First-principles data

Compound	Symmetry	Case	Method	Result
monoclinic Al3Pt2La2Mg(010) slab	Cm, monoclinic	4.3 Å thick	DFT-r2SCAN	density of states within about 0.2 eV of the Fermi level 0.760 states/eV per atom
Ta2WO6	P42/mnm	(001) surface, 12.7 Å film	DFT-PBEsol	density of states within about 0.2 eV of the Fermi level 0.535 states/eV per atom
cubic UGe3	Pm-3m, cubic	-	r2SCAN+SOC	density of states within about 0.2 eV of the Fermi level 1.045 states/eV per atom; mean Fermi velocity 2.693 10⁵ m/s
monoclinic WNb2S4Se2	Cm, monoclinic	two-dimensional crystal, 2-layer-thick film	DFT-r2SCAN	density of states within about 0.2 eV of the Fermi level 0.630 states/eV per atom